DFT results

clean (100)-oriented TiN surface, reaction Y(MeCp)3 → C18H20Y* + H* (by C-H scission, on the surface's metal atoms; Y(MeCp)3 = tris(methylcyclopentadienyl)yttrium) at a full inhibitor layer of aniline (bound by aniline → C6H6N* + ½ H2; 4.5 per nm²), less one molecule per cell,, 1.78 nm² cell, gas at 10 Pa by transition-state theory on optB88-vdW//r2SCAN+rVV10 (remark: not checked against measurements; a higher saddle may lie on the way; no saddle was found; the products lie above the transition state; with estimated vibrations) -> log10 of the reactive sticking coefficient at 250 °C -11.5
amorphous SiO2 with 4.1 OH per nm², reaction O-H* + Cu(dmap)2 → O-Cu(dmap)* + Hdmap (Cu(dmap)2 = bis(1-dimethylamino-2-propoxo)copper), 1.45 nm² cell, gas at 10 Pa by transition-state theory on HSE06-D3(BJ)//r2SCAN+rVV10 (remark: r2SCAN+rVV10 missed its lab check on sticking probabilities; no saddle was found; one patch of a glass that a learned potential made; the slab has a lower form) -> log10 of the reactive sticking coefficient at 250 °C 0.0
clean Ru(0001), reaction Ru(tmm)(CO)3 → C7H5O3Ru* + H* (by C-H scission; Ru(tmm)(CO)3 = tricarbonyl(trimethylenemethane)ruthenium) at a full inhibitor layer of dichlorodimethylsilane (bound by SiMe2Cl2 → SiC2H5Cl2* + ½ H2; 2.5 per nm²), 1.57 nm² cell, gas at 10 Pa by transition-state theory on optB88-vdW//r2SCAN+rVV10 (remark: not checked against measurements; a higher saddle may lie on the way; an unconfirmed saddle; may include the layer's own decomposition; other bonds change too; the true top may be higher; with estimated vibrations) -> log10 of the reactive sticking coefficient at 250 °C 0.0
clean Cu(111), reaction AlHMe2 → AlMe2* + H* (AlHMe2 = hydridodimethylaluminium) at a full inhibitor layer of aniline (bound by aniline → C6H6N* + ½ H2; 5.4 per nm²), less one molecule per cell,, 1.48 nm² cell, gas at 10 Pa by transition-state theory on rev-vdW-DF2//r2SCAN+rVV10 (remark: not checked against measurements; with estimated vibrations) -> log10 of the reactive sticking coefficient at 250 °C 0.0
amorphous HfO2 with 6.7 OH per nm², reaction OH* + OctPO3H2 → C8H18O3P* + H2O (with further changes of bonds; OctPO3H2 = octylphosphonic acid), 2.39 nm² cell, gas at 10 Pa by transition-state theory on optB88-vdW//r2SCAN+rVV10 (remark: r2SCAN+rVV10 missed its lab check on sticking probabilities; a lower path may exist; no saddle was found; one patch of a glass that a learned potential made; with estimated vibrations) -> log10 of the reactive sticking coefficient at 250 °C 0.0
a-Al2O3 (7.2 OH/nm²), reaction [C2H5O]* + MoF6 → F* + [C2H5O]MoF5 at a full inhibitor layer of ethanol (bound by EtOH + OH* → C2H5O* + H2O; 5.4 per nm²), less one molecule per cell,, 1.11 nm² cell, gas at 10 Pa by transition-state theory on optB88-vdW//r2SCAN+rVV10 (remark: not checked against measurements; from a constrained structure, not a true saddle; one patch of a glass that a learned potential made; the slab has a lower form; with estimated vibrations) -> log10 of the reactive sticking coefficient at 400 °C -1.7
amorphous Si3N4 with 4.3×10¹⁴ cm⁻² NH2 and 4.3×10¹⁴ cm⁻² NH, reaction [C5H7O2]* + Ru(cymene)(chd) → [C5H7O2]Ru(cymene)* + chd (Ru(cymene)(chd) = (1,3-cyclohexadiene)(p-cymene)ruthenium) at a full inhibitor layer of acetylacetone (enol) (bound by Hacac + NH2* → C5H7O2* + NH3; 3.4 per nm²), less one molecule per cell,, 1.16 nm² cell, gas at 10 Pa by transition-state theory on HSE06-D3(BJ)//r2SCAN+rVV10 (remark: not checked against measurements; from a constrained structure, not a true saddle; its edge-sharing tetrahedra may be unusually reactive; one patch of a glass that a learned potential made; the products lie above the transition state; the slab has a lower form; with estimated vibrations) -> log10 of the reactive sticking coefficient at 250 °C -25.6
clean Mo(110), reaction AlCl3 → AlCl* + Cl* + Cl* at a full inhibitor layer of (dimethylamino)trimethylsilane (bound by SiMe3(NMe2) → SiC5H14N* + ½ H2; 2.0 per nm²), less one molecule per cell,, 1.54 nm² cell, gas at 10 Pa by transition-state theory on rev-vdW-DF2//r2SCAN+rVV10 (remark: not checked against measurements; an upper limit; with estimated vibrations) -> log10 of the reactive sticking coefficient at 250 °C 0.0
Cu2O(100) with 5.6 bridging OH per nm² (a model of copper's native oxide), carrying the product of Ru(cymene)(chd) → C16H21Ru* + H* (by C-H scission, and then H2O leaves to the gas, taking the surface's OH with it), reaction Ru(cymene)(C6H7)* + H2 → Ru(C6H7)(H2)* + cymene (with the co-reactant's H-H bond parted), 1.43 nm² cell, gas at 10 Pa by transition-state theory on optB88-vdW//r2SCAN+rVV10 (remark: not checked against measurements; a lower path may exist; from a constrained structure, not a true saddle; the precursor's own reaction is doubtful; with estimated vibrations) -> log10 of the reactive sticking coefficient at 250 °C -15.5
bare WC(0001), ending in W, reaction MoO2Cl2 → MoO2Cl* + Cl* at a full inhibitor layer of (dimethylamino)trimethylsilane (bound by SiMe3(NMe2) → SiC4H12N* + CH3*; 1.1 per nm²), 0.88 nm² cell, gas at 10 Pa by transition-state theory on optB88-vdW//r2SCAN+rVV10 (remark: not checked against measurements; an upper limit; with estimated vibrations) -> log10 of the reactive sticking coefficient at 400 °C 0.0
clean W(110), reaction Si2Cl6 → Si(SiCl3)Cl2* + Cl* at a full inhibitor layer of (dimethylamino)trimethylsilane (bound by SiMe3(NMe2) → SiC5H14N* + ½ H2; 2.0 per nm²), 1.48 nm² cell, gas at 10 Pa by transition-state theory on r2SCAN+rVV10 (remark: not checked against measurements; from a constrained structure, not a true saddle; the inhibitors move aside, over an unknown barrier; the top may be a constrained point on the way into the layer; with estimated vibrations) -> log10 of the reactive sticking coefficient at 400 °C -8.4
bare Ta(110), reaction MoF6 → MoF4* + F* + F*, 1.23 nm² cell, gas at 10 Pa by transition-state theory on r2SCAN+rVV10 (remark: this method missed its lab check on sticking probabilities; an upper limit; no saddle was found) -> log10 of the reactive sticking coefficient at 250 °C 0.0